Simulation summary

- HfSn2GeO8 (space group Cmm2, No. 35), +1.5% uniaxial strain along [100]: DFT (LDA) volume 11.4 Å³ per atom
- Pb2ZrTiO6 (space group I4mm), +1.5% biaxial strain in the (001) plane: PET-OMat-S (machine-learned potential) volume 14.1 Å³ per atom
- PtAgCu2 (space group R-3m, No. 166), +1.6% uniaxial strain along [0001]: PET-OMAD-S (machine-learned potential) volume 13.9 Å³ per atom
- SnTi2N2O (space group I4mm): DFT-PBEsol volume 12.7 Å³ per atom
- Zr4TiN5 (space group R-3m, No. 166): DFT (LDA) volume 11.2 Å³ per atom
- YScIn2N4 (space group Pmm2, No. 25), Pmm2 order with 46% unlike pairs: PET-OMat-S (machine-learned potential) volume 13.1 Å³ per atom
- Mg2CrMoO8 (space group Amm2, No. 38): PET-OMat-S (machine-learned potential) volume 13.2 Å³ per atom
- InI3 (space group P21/c), +1.5% biaxial strain in the (001) plane: DFT (LDA) volume 39.0 Å³ per atom